DFT results

r²SCAN predicts that HfO2 (space group P2_1/m) (no spin) has a formation energy of -3.77 eV atom⁻¹. Experiment gives HfO2 (phase not stated) a formation enthalpy of -1114 kJ/mol (298 K).
r²SCAN predicts that α-Mn2GeO4 has a maximum altermagnetic splitting ΔE_max of 0.13 eV, an average AM spin splitting of 0.016 eV and an energy of the lowest non-altermagnetic order relative to the lowest altermagnetic order of 2.3 meV per magnetic atom.
r²SCAN gives the (1-10) surface of Rb3K4Mg8Ga8(NO)F48·H2O (space group P1) (remark: may be polar) a surface formation energy of 0.55 J/m².
r²SCAN+rVV10 gives Mn4CN (space group P4_122) a formation energy of -0.22 eV atom⁻¹.
r²SCAN gives Sc10Ti13N27 (space group Cm) a bulk modulus B of 193 GPa.
r²SCAN+D4 predicts that Sb2Po2S (space group R-3m) has a shear modulus G of 18 GPa and a modulus of elasticity of 45 GPa.
PET-MAD, harmonic, on a structure that the potential relaxed and DFT didn't predicts that AuInGa2O6 (space group Cmmm) has a lowest zone-center optical phonon frequency (MLIP, imaginary shown as negative) of 67 1/cm, a ML-potential frequency of the top Gamma-point phonon excluding the LO shift of 741 1/cm, a lowest vibrational wavenumber among modes that double the unit cell (machine-learned force field, negative when imaginary) of 30 1/cm, a most negative phonon frequency (MLIP, 0 if no imaginary modes) of 0 1/cm, a maximum phonon frequency (machine-learning potential) of 780 1/cm and an average phonon frequency from a machine-learning interatomic potential of 351 1/cm.
r²SCAN+U predicts that SrMn3O4 (space group P-43m) has a bulk modulus B of 102 GPa.